Computed values

At the r2SCAN level, monoclinic Rb$_{2}$UOs$_{3}$O$_{12}$ (C2, no. 5) shows a mean Bader charge on rubidium atoms of 0.92 e, a mean Bader charge on uranium atoms of 2.98 e, a mean Bader charge on osmium atoms of 2.50 e and a mean Bader charge on oxygen atoms of -1.03 e.
At the r2SCAN level, orthorhombic La$_{2}$GaSi$_{2}$ (Immm, no. 71) shows a mean Bader charge on lanthanum atoms of 1.31 e, a mean Bader charge on gallium atoms of -0.47 e and a mean Bader charge on silicon atoms of -1.07 e.
At the r2SCAN level, monoclinic Sr$_{2}$Ga$_{2}$Al (C2/m, no. 12) shows a mean Bader charge on strontium atoms of 1.29 e, a mean Bader charge on gallium atoms of -1.39 e and a mean Bader charge on aluminum atoms of 0.20 e.
According to r2SCAN, monoclinic Sr$_{2}$CuGa (P2$_{1}$/m, no. 11) has a mean Bader charge on strontium atoms of 1.25 e, a mean Bader charge on copper atoms of -1.09 e and a mean Bader charge on gallium atoms of -1.41 e.